Calculated properties

Pt2ZnGa2 in P-3m1 by r2SCAN+rVV10 -> degree of current spin polarization (negative when minority-spin dominated) 0.00 %, rms electron velocity at the Fermi level 10.00 10⁵ m/s, smallest principal plasma frequency 5.80 eV, ρλ product 11.2 10⁻¹⁶ Ω m², resistivity times electron mean free path along the axis where the product is smallest 10.0 10⁻¹⁶ Ω m², highest ρλ among the transport axes 14.6 10⁻¹⁶ Ω m²